Simulation summary

According to r2SCAN+rVV10, Ca1 N1 Pt1 (P4/mmm) has a computed band gap of 0.00 eV.
According to r2SCAN+rVV10, ThTiCl8 (C2) has an energy of formation of -2.16 eV/atom.